DFT (PBEsol) gives Cd6S5Te (P3m1, trigonal) a unit-cell parameter a of 4.187 Å and a lattice constant c of 20.56 Å.
DFT (LDA) gives the (100) surface of RuAsP (Pmn21) (7.3 Å film) (remark: doubtful: it includes the strain energy of another functional's geometry) a surface energy γ of 1.9 J m⁻².
DFT (PBE) gives Fe3Co2Ni (Cmmm, orthorhombic) a magnetic moment per atom of 2.0 μB per atom.
DFT (PBE) gives IrNiSi2 (Pmn2_1, orthorhombic) an electronic DOS in a window of about ±0.4 eV centered on the Fermi energy of 0.214 states/eV per atom.
DFT (PBEsol) predicts that Ge4SnSiN8 (I-4, tetragonal) (remark: doubtful: it includes the strain energy of another functional's geometry) has an energy of mixing ΔE_mix (reference states: Ge2SiN4 and Ge2SnN4, both in space group I-42d) of 51.90 meV/atom.
PET-OMat-S (machine-learned potential) predicts that Pb_Nb in bcc Nb (1 in every 32 substituted) has a substitution energy E_sub of 0.6 eV.
vdW-DF-C09 predicts that an atomically thin sheet of ZnSiCS (R3m, rhombohedral) (5 monolayers) has an electronic DOS in a window of about ±0.2 eV centered on the Fermi energy of 0.213 states/eV per atom.
RPBE gives the (11-20) facet of TaCu (R-3m, rhombohedral) (6.9 Å thin film) (remark: doubtful: it includes the strain energy of another functional's geometry) a surface energy γ of 1.7 J m⁻².